## BaZn₂Ga₂ in I4/mmm, #139
r2SCAN results
average net Bader charge per Ba atom: 1.21 e
average net Bader charge per Zn atom: -0.33 e
average net Bader charge per Ga atom: -0.28 e

## Sc₅Ir₆Al in Immm, #71
r2SCAN results
shear modulus of elasticity: 92.5 GPa
E: 239 GPa
Poisson ratio: 0.29
density: 12.1 g/cm^3
modulus of hydrostatic compression: 190 GPa
universal anisotropy index A^U: 0.03

## Rh₁₄ZnAl in P4/mmm, #123
r2SCAN results
minimum Rh–Rh interatomic distance: 2.67 Å
nearest-neighbour Rh–Al distance: 2.68 Å
nearest-neighbour Rh–Zn distance: 2.68 Å

## Tl2InAlSe4 in C2
r²SCAN+rVV10 results
per-atom electron population of the occupied Tl(6s) states: 1.9
occupied Tl 6s band centre relative to the VBM: -4.26 eV
per-atom electron population of the occupied Tl(6p) states: 0.9
per-atom electron population of the occupied In(5s) states: 1.0
occupied In 5s band centre relative to the VBM: -5.97 eV
per-atom electron population of the occupied In(5p) states: 1.6

## K₃NdSm₂O₆ in C2/m, #12
r2SCAN results
density of states effective mass for electrons: 1.5 m_0
effective density of states at the conduction band edge at 300 K: 4.7e+19 cm^-3
energy of the next conduction band above the lowest one: 0.68 eV
m_h: 2.8 m_0
hole DOS mass m_dh: 5.3 m_0
N_v at 300 K: 3e+20 cm^-3

## ordered SiTe₀.₅Se₁.₅ in Cm, #8
r²SCAN+rVV10 results
hole effective mass m_h* at 17° from [001]: 1.1 m_0
hole effective mass along [010]: 1.2 m_0
m_h* (17° from a*): 3.2 m_0

## low-temperature clinopyroxene LiVSi₂O₆
r²SCAN+U results
ΔH_f: -2.90 eV/atom

## Zn₃Co₃(AsO₄)₄ in P2₁/c, #14
r²SCAN+U results
ΔH_f: -1.49 eV/atom